| formula | system | functional | remark | result |
|---|---|---|---|---|
| gas-phase oxidative addition IrCp(CO) + CH3OH → IrH(CH3O)Cp(CO) | - | ωB97X-D3(BJ) | - | O-H distance (broken bond, in the product) 2.46 Å; O-H Mayer bond order (broken bond, in the product) 0.00; Ir-O distance (new bond in the product) 2.01 Å; Ir-O Mayer bond order (new bond in the product) 0.69; Ir-H distance (new bond in the product) 1.58 Å; Ir-H Mayer bond order (new bond in the product) 0.88 |
| amorphous indium-zinc oxide (2:1 In:Zn) | O atom (neighbours Zn at 2.02 Å (which has 4 O), In at 2.09 Å (6 O), Zn at 2.09 Å (5 O), In at 2.16 Å (5 O); 2.66 Å from the defect) at interstitial H (charge 0; as H on metal; nearest metals Zn at 1.7 Å, In at 2.1 Å, Zn at 3.0 Å, Zn at 3.3 Å and In at 3.4 Å) | HSE06 on r²SCAN geometries | a learned potential made the glass; the structure isn't a minimum in HSE06; this form is never the stable one in HSE06 | isotropic ¹⁷O hyperfine coupling -13.4 MHz; principal ¹⁷O hyperfine value (smallest in size) -0.1 MHz; principal ¹⁷O hyperfine value (middle in size) 0.2 MHz; principal ¹⁷O hyperfine value (largest in size) -40.4 MHz |